DFT results

* V₂Mo₂S₃Te₅ (P3m1), neutral vacancy on the Te sublattice (v_Te) (site 5 of 5), 36-atom host supercell, chemical potentials taken from the elemental phases: HSE06 (remark: doubtful: it includes the strain energy of another functional's geometry) formation energy -0.41 eV
* Al₂ZnTi₃ (P4/mmm): PBEsol density of states within about 0.2 eV of the Fermi level 0.915 states/eV per atom, shear modulus (Hill average) 61.90 GPa, Young's modulus (Hill average) 158.6 GPa, elastic constant C11 173.5 GPa, elastic constant C12 90.11 GPa, elastic constant C13 98.88 GPa
* A15 PtNb₃, Ta dopant on a Pt site (Ta_Pt), 1-in-8 replacement: r²SCAN lattice constant a 5.185 Å, mean distance from the doped site to its 12 nearest neighbours 2.902 Å, change in volume per atom 0.828 %
* NbNi2Si2 (I4/mmm), Cu substituting for Ni, 1 in 10: r²SCAN lattice constant a 3.585 Å, lattice constant c 9.975 Å, mean distance from the doped site to its 4 nearest neighbours 2.290 Å, change in volume per atom 0.440 %
* Hg₂MgTe₃ (Imm2), Ga dopant on a Mg site (Ga_Mg), 1-in-5 replacement: HSE06 (remark: doubtful: it includes the strain energy of another functional's geometry) substitution energy 1.97 eV
* Zr4S5SeTe2 (Pm), sheet, 2 layers: HSE06+D3(BJ) (remark: doubtful: this k-mesh is coarse for a metal) ionization energy 5.49 eV
* NbGeAs (P4/nmm), neutral Nb on the Ge site (Nb_Ge), 24 atoms per supercell: HSE06 density of states within about 0.4 eV of the Fermi level 0.253 states/eV per atom
* Al₄GaInAs₆ (Cm), neutral vacancy on the As sublattice (V_As) (site 6 of 6), 36 atoms per supercell: HLE17 calculated widest gap near the Fermi level 0.764 eV, calculated gap between filled and empty levels 0.000 eV
* Ni₃RhSi₂ (Pmc2₁), (110) facet, 9.6 Å thick film: HSE06 work function 4.62 eV
* monoclinic dibarium titanate, In dopant on a Ti site (In_Ti), 1-in-4 replacement: RS-DDH (remark: doubtful) calculated widest gap near the Fermi level 3.075 eV
* LaMnFeSi2 (I-4m2), (100) surface, 5.9 Å film: HSEsol density of states within about 0.2 eV of the Fermi level 0.399 states/eV per atom, spin polarisation near the Fermi level 28.45 %, largest spin moment on one atom 3.959 μB
* K2ScRuO6 (Fm-3m), Rb substituting for K, 1 in 8: PET-OMat-S (machine-learned potential) substitution energy 0.38 eV
* AuMn₂₂C₆ (R3m): PBEsol (remark: doubtful) lattice constant a 7.354 Å, lattice constant c 17.73 Å
* Th₂NSbO (I4̄m2): PBEsol (remark: without LO-TO splitting) highest zone-center phonon 489 cm⁻¹
* Sn₃Ge₅Se₅Te₃ (Pm), neutral vacancy on the Ge sublattice (V_Ge) (site 1 of 5), 32-atom host supercell, chemical potentials taken from the elemental phases: HSE06 (remark: doubtful: it includes the strain energy of another functional's geometry) formation energy 1.68 eV
* AlIrO₄ (Cmmm), (100) facet, 12.4 Å thick film: HSE06 calculated band gap 0.00 eV
* NiPtFe₄ (Pmmm), (110) facet, 6.2 Å thick film: LDA magnetic moment 2.03 μB per atom
* MgLa2Sn8 (Cmmm), Sb substituting for Sn (site 2 of 3), 1 in 24: PBEsol lattice constant a 6.602 Å, lattice constant b 6.606 Å, lattice constant c 13.53 Å, mean distance from the doped site to its 12 nearest neighbours 3.364 Å, change in volume per atom 0.379 %
* Nb₄TaGe₃ (C2/c), neutral Nb on the Ge site (Nb_Ge) (next to 8 Nb and 2 Ta), 32-atom host supercell, chemical potentials taken from the elemental phases: PET-MAD-S 1.6 (machine-learned potential) formation energy 2.29 eV
* AgNbTaS₄ (P3m1), sheet, 1 ML: HSE06+D3(BJ) density of states within about 0.2 eV of the Fermi level 0.286 states/eV per atom
* Sc3In2Te6 (C2/m), (110) surface, 11.9 Å film: HSE06 calculated band gap 0.27 eV
* Al₄CuCoTi₂ (R3̄m): HISS density of states within about 0.4 eV of the Fermi level 0.488 states/eV per atom
* Pb₂NaRbAs₂ (P3m1), (112̄0) facet, 8.5 Å thick film: PBEsol ionization energy 3.33 eV
* MnSn (P6/mmm), (10-11) surface, 7.4 Å film: HSE06 (remark: doubtful: it includes the strain energy of another functional's geometry) surface energy 0.63 J/m²